Simulation summary

r2SCAN+U+rVV10 gives Ni3SnO5 (Pc) a density of 6.76 g/cm^3.
r2SCAN+U+rVV10 gives Bi2Ni2O5 (C2/m) a density of 8.33 g/cm^3.
r2SCAN+rVV10 gives AgSbTe (P21/c) a density of 7.12 g/cm^3, an energy above the convex hull of competing phases of 38 meV/atom, a cohesive energy of 2.86 eV per atom and an electronic DOS g(EF) of 0.02 per eV per atom.
r2SCAN+rVV10 gives Au5Ge2As3 (P21) a density of 10.94 g/cm^3, an energy above the convex hull of competing phases of 48 meV/atom, a cohesive energy of 3.66 eV per atom and an electronic DOS g(EF) of 0.11 per eV per atom.